Calculated properties

DFT (PBE) predicts that TiMnFe [Cmcm] has a ΔE$_f$ of -0.27 eV/atom.
HSE06 hybrid DFT gives Ag1 Cl6 Cs2 Ir1 [Fm3̄m] a theoretical minimum direct energy gap of 2.18 eV.